We ran DFT (r2SCAN) on the Rh-Pd compound Rh7Pd (space group Fm-3m) and found that its modulus of elasticity in shear is 138 GPa and its Young's modulus E is 354 GPa.
When MgHf3N4 (magnesium hafnium nitride) (space group Pm-3m) is calculated with DFT (r2SCAN), the minimum plasma frequency over polarization directions is 6.70 eV, the intermediate principal plasma energy normalized to the largest is 1, the solar absorptance of a flat surface is 31 %, the visible light transmission (VLT) at 10 nm film thickness is 69 %, the Q_LSP (−ε′/ε″) at 633 nm is 0.92 and the reflectivity at 633 nm is 52 %.
We ran DFT (r2SCAN) on barium hexagallate (space group P6_3mc) and found that its average volume per atom is 10.5 Å3/atom.
We ran hybrid DFT (HSE06) on CaMgGeO4 olivine and found that its calculated min. direct gap is 5.53 eV and its calculated E_g (with SOC) is 5.53 eV.
We ran DFT (r2SCAN) on BeZnSi2As4 (space group I-4) and found that its magnetization M is 0.00 Bohr magnetons per atom.
When CaHfN2 (calcium hafnium nitride) (space group R-3m) is calculated with DFT (r2SCAN), the calculated density is 7.88 g/cm³, the formation energy with respect to competing phases is -183 meV per atom and the cohesive energy is 6.32 eV atom⁻¹.
When NpTi2O6 (neptunium titanium oxide) (space group C2/m) is calculated with hybrid DFT (HSE06), the phonon mean free path at 50% cumulative lattice thermal conductivity at 300 K (BTE, HSE06) is 46.2 nm and the 4-phonon scattering normalised by total scattering for heat-transporting modes at 300 K (phonon Boltzmann equation, HSE06 hybrid DFT) is 13.7 %.
When defect chalcopyrite mercury gallium telluride is calculated with DFT (r2SCAN), the calculated density is 6.17 g/cm³, the formation energy with respect to competing phases is -20 meV per atom and the cohesive energy is 2.55 eV atom⁻¹. Measurements on it find a density of 6.42 g/cm³ (direct experimental density, not x-ray).